## Mg2SiO4 [Fd-3m], (100) surface
DFT (r2SCAN) results
surface energy σ: 1.61 J/m²

## orthorhombic Ca5Sb2Te2(0 0 1) surface [#64]
r²SCAN+rVV10 results
surface energy σ: 0.73 J/m²

## Ir5Al3 [P4/mmm], (110) surface
DFT (r2SCAN) results
surface energy σ: 2.19 J/m²

## orthorhombic PbZrO3(1 0 0) surface [#38]
DFT (r2SCAN) results
surface energy σ: 0.93 J/m²

## rhombohedral B8AsP(0001) surface [#160]
r²SCAN+rVV10 results
remark: may be polar
surface energy σ: 2.74 J/m²

## tetragonal Na3BeF5(1 1 2) surface [#140]
DFT (r2SCAN) results
remark: perhaps lowered by a distortion
surface energy σ: 0.50 J/m²

## orthorhombic Hf7Cu10(2 2 1) surface [#64]
DFT (r2SCAN) results
surface energy σ: 2.16 J/m²

## orthorhombic Gd2Mn2Ni5Cu3(0 1 1) surface [#63]
DFT (r2SCAN) results
surface energy σ: 1.81 J/m²